First-principles data

mBJ gives NbPbSrNaO6 in F-43m (remark: doubtful) a directionally averaged hole effective mass (harmonic mean) of 1.820 mₑ.
DFT-LDA gives C23H6F10O2S2 in P-1 (remark: doubtful) a directionally averaged hole effective mass (harmonic mean) of 2.955 mₑ.
GGA-PBEsol gives Zn7MgS5Se3 in P3m1 a directionally averaged hole effective mass (harmonic mean) of 0.383 mₑ.
GAM predicts that Na2H4InO4Br in P4/nmm (on the lattice of Na2H4InO4Cl) has a directionally averaged hole effective mass (harmonic mean) of 1.583 mₑ.